Calculated properties

Ni2CoCr in P4/mmm, #123, cell parameters taken from CrCoPt2; HSE06; lowest optical phonon frequency at Γ (imaginary shown as negative): 117.7 1/cm